Calculated properties

According to DFT-LDA, Cs2KYNb2O8 (P3m1) (remark: doubtful: it includes the strain energy of another functional's geometry) has a ΔE_mix vs. P-3m1 K3YNb2O8 and P-3m1 Cs3YNb2O8 of -0.265 meV atom⁻¹. According to DFT-LDA, CsK2Nb2O8Y (P-3m1) (remark: doubtful: it includes the strain energy of another functional's geometry) has a ΔE_mix vs. P-3m1 K3YNb2O8 and P-3m1 Cs3YNb2O8 of -13.94 meV atom⁻¹.